Simulation summary

Calculations on the antipolar Pbca phase of ZrO2 with Ba substituted on 3.12% of the cation sites and 1.56% of the O sites vacant for charge compensation (coherent with the (111) plane of the polar phase at +3% biaxial strain, in its own most stable orientation, one SQS supercell (Zr31BaO63)) with r²SCAN+rVV10 yield an effective coordination number (ECN) of Ba of 7.6, a d_mean(Ba), bond length of 2.653 Å, an effective coordination number (ECN) of Zr of 6.5, a d_mean(Zr), bond length of 2.160 Å, an effective coordination number (ECN) of O of 3.3 and a d_mean(O), bond length of 2.160 Å. With r²SCAN+rVV10, we obtain for non-polar orthorhombic (Pbcn) HfO2 with Ba on 3.12% of the cation sites and compensating vacancies on 1.56% of the O sites (clamped to the polar phase's (001) plane at +1% biaxial strain, in its own lowest orientation, one quasi-random Hf31BaO63 cell) an effective coordination number (ECN) of Ba of 6.1, a d_mean(Ba), bond length of 2.602 Å, an effective coordination number (ECN) of Hf of 5.8, a d_mean(Hf), bond length of 2.095 Å, an effective coordination number (ECN) of O of 2.9 and a d_mean(O), bond length of 2.097 Å. With r²SCAN+rVV10, we obtain for polar orthorhombic (Pca21) Hf0.5Zr0.5O2 with Ba on 3.12% of the cation sites and compensating vacancies on 1.56% of the O sites ((111) layer biaxially strained by -1%, one Zr16Hf15BaO63 quasirandom cell, no configurational averaging) an effective coordination number (ECN) of Ba of 7.0, a d_mean(Ba), bond length of 2.588 Å, an effective coordination number (ECN) of Hf of 6.7, a d_mean(Hf), bond length of 2.122 Å, an effective coordination number (ECN) of Zr of 6.6 and a d_mean(Zr), bond length of 2.137 Å.